Calculated properties

- silver tantalate [Pm-3m, cubic], -1% (001) biaxial strain: GGA-PBEsol frequency of the lowest Γ-point optical mode (negative values denote imaginary frequencies) -95.04 cm^-1
- potassium hexabromoselenate [Fm-3m, cubic]: DFT-LDA (remark: doubtful) hole effective mass (harmonic mean over directions) 0.875 m_0
- TiMoSi [F-43m, cubic]: MACE-MPA-0 (machine-learned potential) (remark: without LO-TO splitting) highest-frequency Γ mode without LO–TO splitting 253 cm^-1
- GaCu2InO4 [P-3m1, trigonal]: GGA-PBE volumetric mass density 6.091 g/cm3, average distance from each atom to its closest neighbor 1.922 Å, lattice constant a 3.186 Å, c 11.64 Å, mean bond length between the Ga site and its 6 nearest neighbours 2.075 Å
- Al3InP4 [Amm2, orthorhombic], +2.25% strain applied along the [100] axis: GFN1-xTB (tight binding) E_strained − E_unstrained 2.990 meV/atom, uniaxial normal stress (compression negative) 1.840 GPa
- ScGe2SbS5, isolated sheet, biaxial in-plane strain ε = +1%: SCAN (remark: doubtful) EA 5.74 eV
- Ga3Al2P4As [Cm, monoclinic]: HSE06@PBE calculated electronic band gap 2.13 eV
- AlInGa2O6 [P-3m1]: r2SCAN meta-GGA hole effective mass (harmonic mean over directions) 1.749 m_0, Hill shear modulus 80.59 GPa, aggregate Young's modulus Y (VRH) 214.3 GPa, C11 315.3 GPa, C12 205.9 GPa